Simulation summary

triclinic Mn4Si5O15 [P-1] / r2SCAN+U / average Bader volume per Mn atom 9.4 Å³ / average Bader volume per Si atom 2.8 Å³ / average Bader volume per O atom 15.0 Å³
orthorhombic Ba3Ag2Sn3 [Cmcm] / r2SCAN / average Bader volume per Ba atom 30.5 Å³ / average Bader volume per Ag atom 29.7 Å³ / average Bader volume per Sn atom 40.5 Å³
hexagonal Fe3GaAs [P-6m2] / r2SCAN / average Bader volume per Fe atom 11.7 Å³ / average Bader volume per Ga atom 14.3 Å³ / average Bader volume per As atom 20.6 Å³
SrGaGe3 [P21/m] / r2SCAN / average Bader volume per Sr atom 19.2 Å³ / average Bader volume per Ga atom 19.9 Å³ / average Bader volume per Ge atom 26.9 Å³
Sc4As3S [Cmmm] / r2SCAN / average Bader volume per Sc atom 11.0 Å³ / average Bader volume per As atom 29.4 Å³ / average Bader volume per S atom 26.5 Å³
orthorhombic LiPaZrS4 [Imma] / r2SCAN / average Bader volume per Li atom 4.0 Å³ / average Bader volume per Pa atom 20.0 Å³ / average Bader volume per Zr atom 13.6 Å³ / average Bader volume per S atom 31.3 Å³
monoclinic C3H10HgI3N [P2_1/c] / r2SCAN+rVV10 / average Bader volume per N atom 8.7 Å³ / average Bader volume per H atom 6.4 Å³ / average Bader volume per Hg atom 27.3 Å³ / average Bader volume per C atom 9.7 Å³ / average Bader volume per I atom 51.0 Å³
trigonal Hg3ZrS2F6 [P-3m1] / r2SCAN / average Bader volume per Hg atom 23.0 Å³ / average Bader volume per Zr atom 9.9 Å³ / average Bader volume per S atom 26.9 Å³ / average Bader volume per F atom 15.9 Å³